DFT results

| formula | space group | functional | bandgap calculated with spin–orbit coupling (SOC) [eV] |
|---|---|---|---|
| Ba2GaSn3 | Cm | r²SCAN | 0.00 |